With CHGNet 0.3.0 (machine-learned potential), we obtain for Rh₃IrAl₄ (space group P4/mmm, No. 123) (+2% biaxial strain in the (110) plane, other dimensions held) an energy relative to the unstrained cell of 11.02 meV/atom and a mean in-plane stress, positive in tension of 6.270 GPa.
With r2SCAN meta-GGA, we obtain for Cu₃Ge (space group P6₃/mmc, No. 194) a volume of 12.4 Å³ per atom.